{"compound": "SnMo2O7", "space_group": "P2/c", "method": "r²SCAN+rVV10", "theoretical smallest direct band-gap energy Eg,dir [eV]": 1.30}